1. monoclinic BiIn₃S₆(010) surface [P2₁/m], 3.9 Å film: r2SCAN meta-GGA ⟨d_NN⟩ 2.450 Å, film thickness (nucleus to nucleus) 4.122 Å, shortest interatomic distance 2.341 Å
2. tetragonal uranium oxysulfide(100) surface [P4/nmm], 9.4 Å film: DFT (PBEsol) ⟨d_NN⟩ 2.386 Å, film thickness (nucleus to nucleus) 8.795 Å, shortest interatomic distance 2.108 Å
3. monoclinic LiCrBr₄ [P2/m], sheet, 3 layers: r²SCAN+rVV10 ⟨d_NN⟩ 2.531 Å, thickness between the outermost atoms 15.04 Å, average interlayer distance d 6.071 Å
4. monoclinic HfSnSe₄ [P2₁/m], sheet, 2 layers: HSE06+D3 ⟨d_NN⟩ 2.657 Å, thickness between the outermost atoms 9.658 Å, average interlayer distance d 6.405 Å
5. Zr₃Ir₂PdAl₃, (10-10) film, about 12 Å thick (on the ordered crystal's own axes), with Ti for the outermost Zr: DFT (PBEsol) ⟨d_NN⟩ 2.592 Å, thickness between the outermost atoms 10.44 Å, d_NN between a substituted site and the rest of the film 2.485 Å
6. rhombohedral CaIr₂RhAl₄(10-10) surface [R-3m], 4.9 Å film: r2SCAN meta-GGA ⟨d_NN⟩ 2.508 Å, film thickness (nucleus to nucleus) 3.917 Å, shortest interatomic distance 2.326 Å
7. tetragonal Ta₂WC₃(001) surface [I4/mmm], 19.8 Å film: r2SCAN meta-GGA ⟨d_NN⟩ 2.157 Å, film thickness (nucleus to nucleus) 17.86 Å, shortest interatomic distance 2.030 Å
8. monoclinic AgCdAlTe₃(010) surface [Cm], 6.6 Å film: HSE06 hybrid DFT ⟨d_NN⟩ 2.643 Å, film thickness (nucleus to nucleus) 5.097 Å, shortest interatomic distance 2.529 Å